First-principles data

We ran SevenNet-l3i5 (machine-learned potential) on Ti3NbSi2 (Cmmm) (remark: without LO-TO splitting) and found that its highest optical phonon frequency at Γ is 314 1/cm.
When ZnLaAg2 (R-3m) is calculated with HSE, the B_0 is 61 GPa.
When ordered Hf0.5Zr0.5O2 (Pc) (-1% (001) biaxial strain) is calculated with DSH+SOC, the theoretical E_gap is 6.68 eV.
We ran HSE on silicon disulfide (Pna2_1) (+0.75% (001) biaxial strain) and found that its longest S bond length in the first coordination shell is 2.148 Å and its out-of-plane strain normal to (001) is -0.149 %.